W₃MoS₅Se₃ in Pm, No. 6; rev-vdW-DF2; hole mass (harmonic mean over directions) 0.819 m_e
MgGeO2 in Cmc21, +1.5% uniaxial strain along [010], other dimensions held; LDA; hole mass (harmonic mean over directions) 1.002 m_e